Task: estimate the r2SCAN+rVV10 result for a random solid solution of Al0.754In0.246P in F-43m.
Answer: volume 21.6 Å³ per atom